Calculated properties

r²SCAN predicts that HfN [R-3m] has a formation energy of -1.88 eV/atom. In experiments on HfN (B1, Fm-3m), the formation enthalpy is -88.2 kcal/mol (298 K). r²SCAN predicts that LiGdTe₂ [R-3m] has a volume per atom of 29.5 Å³/atom. r²SCAN+rVV10 gives cesium hexachlororuthenate(IV) [Fm-3m] a net spin moment of 0.22 Bohr magnetons per atom. r²SCAN+rVV10 gives RbNi₃AlO₈ [Cm] a bulk modulus K of 175 GPa.